Simulation summary

compound	symmetry	theory	frequency of the softest polar mode [1/cm]
GaTiF6	P-1, #2	derived from displacements and Berry phases for the dielectric response (r2SCAN+U)	172
Mg3IrO6	R-3, #148	derived from displacements and Berry phases for the dielectric response (r2SCAN)	119
CuZnW2O8	P-1, #2	derived from displacements and Berry phases for the dielectric response (r2SCAN)	116
Sr3Fe2O5	Immm, #71	derived from displacements and Berry phases for the dielectric response (r2SCAN+U)	117
SrMnSeO6	P312	derived from displacements and Berry phases for the dielectric response (r2SCAN+U)	129
Gd2WO6	P2_12_12_1, #19	derived from displacements and Berry phases for the dielectric response (r2SCAN+U)	89
NiTeO4	P2/c, #13	derived from displacements and Berry phases for the dielectric response (r2SCAN+U)	183
BaCa2RhO5	Immm, #71	derived from displacements and Berry phases for the dielectric response (r2SCAN)	75